DFT results

r2SCAN gives the YLa3O6 (111) surface in Ia-3, No. 206 an ionization energy of 4.92 eV.
r2SCAN+rVV10 gives the HgSO4·H2O (010) surface in Pna2_1, No. 33 an ionization energy of 7.37 eV.
r2SCAN+rVV10 gives the chalcopyrite InLiTe2 (110) surface in I-42d, No. 122 an ionization energy of 5.85 eV.
r2SCAN+rVV10 gives the GaZnAsS (11-20) surface in R3m, No. 160 an ionization energy of 5.54 eV.
r2SCAN predicts that the clinopyroxene CoGeO3 (110) surface has an ionization energy of 5.59 eV.
r2SCAN gives the InPS4 (100) surface in I-4, No. 82 an ionization energy of 6.58 eV.
r2SCAN+rVV10 gives the MoCs2S4 (001) surface in Pnma, No. 62 an ionization energy of 5.16 eV.
r2SCAN gives the alpha-AgK2F4 (100) surface an ionization energy of 6.19 eV.
r2SCAN+rVV10 predicts that the Li2B2S5 (111) surface in Cmcm, No. 63 has an ionization energy of 5.80 eV.
r2SCAN predicts that the V2CaO6 (20-1) surface in C2/m, No. 12 has an ionization energy of 8.55 eV.
r2SCAN gives the (210) surface of Ba3AlF9 in Pnma an ionization energy of 8.01 eV.
r2SCAN gives the dolomite-type SrSnB2O6 (10-14) surface an ionization energy of 6.36 eV.
r2SCAN+rVV10 predicts that the ordered AlSb0.5As0.5 (110) surface in I-42d, No. 122 has an ionization energy of 5.35 eV.
r2SCAN+rVV10 gives the (100) surface of SiTeS in P21/c an ionization energy of 5.83 eV.
r2SCAN predicts that the (0001) surface of Al2Se3 in R-3c has an ionization energy of 6.57 eV.
r2SCAN predicts that the cubic CsClO4 (100) surface in F-43m, No. 216 has an ionization energy of 7.40 eV.
r2SCAN+rVV10 gives the PdSeI2 (001) surface in P-1, No. 2 an ionization energy of 5.68 eV.
r2SCAN gives the WMgYNaO6 (001) surface in P2_1, No. 4 an ionization energy of 5.39 eV.
r2SCAN gives the spinel Mn2MgO4 (001) surface in I4_1/amd, No. 141 an ionization energy of 4.85 eV.
r2SCAN+rVV10 gives the β-NaFeO2-type CdGeN2 (100) surface an ionization energy of 5.41 eV.
r2SCAN predicts that the CuBiOS (102) surface in P4/nmm, No. 129 has an ionization energy of 4.02 eV.
r2SCAN predicts that the LiAsTeO6 (0001) surface in P-31c, No. 163 has an ionization energy of 7.89 eV.
r2SCAN predicts that the half-Heusler RhThSb (100) surface has an ionization energy of 3.54 eV.
r2SCAN+rVV10 gives the AlGa2AsS3 (010) surface in Cm, No. 8 an ionization energy of 5.93 eV.
r2SCAN gives the InAsO4 (001) surface in I4_1/a, No. 88 an ionization energy of 8.27 eV.
r2SCAN+D4 gives the C6F8 (001) surface in P2_1/c, No. 14 an ionization energy of 6.35 eV.
r2SCAN gives the (10-1) surface of Al2VO5 in C2/c an ionization energy of 5.63 eV.
r2SCAN predicts that a (110)-oriented surface of lithiowodginite (Ta3LiO8) has an ionization energy of 8.95 eV.
r2SCAN+rVV10 gives the Ti3PbO7 (100) surface in P2_1/m, No. 11 an ionization energy of 5.75 eV.
r2SCAN+rVV10 predicts that the InHgAsSe (001) surface in P-4m2, No. 115 has an ionization energy of 4.73 eV.
r2SCAN+rVV10 gives a (010)-oriented surface of švenekite (CaH4As2O8) an ionization energy of 7.68 eV.
r2SCAN+rVV10 gives the ZnHg2TeS2 (100) surface in Cmc2_1, No. 36 an ionization energy of 5.57 eV.